Simulation summary

formula & system & functional & remark & result \\
\hline
amorphous InGaZnO$_{4}$ & O atom (neighbours Ga at 1.86 Å (which has 5 O), Zn at 1.97 Å (4 O), Zn at 2.14 Å (5 O), In at 2.20 Å (5 O)), quenched, defect-free, sample ID 6 & HSE06 ΔSCF on r²SCAN geometries & not checked against measurements; a learned potential made the glass & O 1s core-level shift (CLS) from the mean O binding energy in the pristine film 0.03 eV \\
α-cristobalite SiO2(101) with 4.9 single silanols per nm² & O atom (in C2H7O3Si; bonded to C and Si; one of 2 alike) of the adsorbed product of the step O-Si(nPr)(OMe)2* + H2O → O-Si(OH)(OMe)2* + C3H8 (earlier: Si(nPr)(OMe)3 binds at O-H and loses OMe as MeOH), coverage 0.61 per nm² & r²SCAN ΔSCF on r²SCAN+rVV10 geometries & not checked against measurements; the product may have lower forms & core-level O 1s binding-energy shift (relative to O bonded to C and Si in gaseous Si(nPr)(OMe)3) 0.38 eV; initial-state part of the O 1s shift (relative to O bonded to C and Si in gaseous Si(nPr)(OMe)3) 0.77 eV; final-state (screening) part of the O 1s shift (relative to O bonded to C and Si in gaseous Si(nPr)(OMe)3) -0.39 eV \\